Calculated properties

According to r2SCANh, NiGaF<sub>6</sub> [P-1] has a total magnetic moment per atom of 0.12 μB/atom.
According to r2SCAN meta-GGA, RbTlF2 [Fd-3m] has a computed band gap of 4.03 eV.
According to HSE06 hybrid DFT, ZrRhP [F-43m] has a computed band gap of 1.88 eV.
According to r2SCAN meta-GGA, BaZn<sub>2</sub>Bi<sub>2</sub> [Pnma] has a total magnetic moment per atom of 0.00 μB/atom.
According to r2SCAN meta-GGA, HfTa<sub>4</sub>As<sub>4</sub> [I4/m] has an average volume per atom of 19.0 A^3/atom.
At the QSGW with the vertex level, Na<sub>2</sub>SiB<sub>3</sub> [R-3m] shows a fundamental gap from vertex-corrected quasiparticle self-consistent GW of 1.80 eV and a minimum direct band gap from QSGW with vertex corrections of 1.98 eV.
According to r2SCAN+rVV10, Se2S [C2] (remark: the crystal is unstable) has an exothermicity of the O<sub>2</sub> uptake reaction of 3.31 eV per molecule.
At the LAK level, CaSiP [Pnma] shows an average volume per atom of 23.4 A^3/atom.